## CuSiF6 (space group P-31c)
DFT-r2SCAN results
formation energy from the elements: -2.75 eV atom⁻¹

## KTe3 (space group C2/m, monoclinic)
AM05 results
remark: doubtful: it includes the strain energy of another functional's geometry
formation energy from the elements: -0.38 eV atom⁻¹

## YCo2Zn (space group Pmma)
DFT (LDA) results
remark: doubtful: it includes the strain energy of another functional's geometry
formation energy from the elements: -0.19 eV atom⁻¹

## VMn2Si (space group P4/mmm, tetragonal)
DFT-PBEsol results
formation energy from the elements: -0.53 eV atom⁻¹

## Cs6O2ClBr (space group Cmmm, orthorhombic)
LAK results
remark: doubtful: it includes the strain energy of another functional's geometry
formation energy from the elements: -1.55 eV atom⁻¹

## BaSr2Zn4 (space group Immm, orthorhombic)
DFT (LDA) results
remark: doubtful: it includes the strain energy of another functional's geometry
formation energy from the elements: -0.04 eV atom⁻¹

## ScHfLuTi5 (space group Amm2, orthorhombic)
DFT-r2SCAN results
formation energy from the elements: 0.08 eV atom⁻¹

## SrCaAu2Sn2 (space group P-3m1, trigonal)
DFT (LDA) results
remark: doubtful: it includes the strain energy of another functional's geometry
formation energy from the elements: -0.77 eV atom⁻¹

## silver gallium selenide (space group P3m1, trigonal)
MACE-MPA-0 (machine-learned potential) results
formation energy from the elements: -0.30 eV atom⁻¹
measured: AgGaSe2 (I-42d): formation enthalpy -239.4 kJ/mol (298 K, EMF)

## HfTaGaC (space group P-3m1, trigonal)
WC results
remark: doubtful: it includes the strain energy of another functional's geometry
formation energy from the elements: -0.69 eV atom⁻¹

## Zr3Pd3Al2Ga (space group Amm2, orthorhombic)
DFT-PBEsol results
formation energy from the elements: -0.79 eV atom⁻¹

## NbV2S5Se (space group P3m1, trigonal)
DFT-HSE06 results
remark: doubtful: it includes the strain energy of another functional's geometry
formation energy from the elements: -1.00 eV atom⁻¹

## In2GaSb3 (space group C2/m, monoclinic)
DFT-HSE06 results
remark: doubtful: it includes the strain energy of another functional's geometry
formation energy from the elements: 0.00 eV atom⁻¹

## GdAu3Pb6 (space group Cmcm, orthorhombic)
PBE+U results
formation energy from the elements: -0.04 eV atom⁻¹

## Ni2Se3S (space group C2/m, monoclinic), C2/m ordering, 29% unlike pairs
DFT (LDA) results
remark: doubtful: it includes the strain energy of another functional's geometry
formation energy from the elements: -0.34 eV atom⁻¹

## YHfTi2N4 (space group P2/m)
DFT-r2SCAN results
formation energy from the elements: -1.91 eV atom⁻¹

## BaSr2Li4 (space group Immm, orthorhombic)
DFT (LDA) results
remark: doubtful: it includes the strain energy of another functional's geometry
formation energy from the elements: 0.06 eV atom⁻¹

## C12H8AuN5O3 (space group C2, monoclinic)
rVV10 results
formation energy from the elements: -0.04 eV atom⁻¹

## TaNbCo4Al2 (space group P4/mmm, tetragonal)
OFR2 results
formation energy from the elements: -0.50 eV atom⁻¹

## Co2NiPtAl4 (space group Pmm2, orthorhombic)
optB88-vdW results
remark: doubtful: it includes the strain energy of another functional's geometry
formation energy from the elements: -0.68 eV atom⁻¹

## CBr2S4 (space group Pna2_1, orthorhombic)
r2SCAN+rVV10 results
formation energy from the elements: -0.06 eV atom⁻¹

## CaIr2In2 (space group I4/mmm), started as Fmmm
RPA@r2SCAN results
remark: doubtful: it includes the strain energy of another functional's geometry
formation energy from the elements: -0.29 eV atom⁻¹

## CBrAs (space group R3m, rhombohedral)
MACE-MPA-0+D3(BJ) (machine-learned potential) results
formation energy from the elements: 1.00 eV atom⁻¹

## AlCrNi2C (space group P4/mmm, tetragonal)
DFT-PBEsol results
formation energy from the elements: -0.20 eV atom⁻¹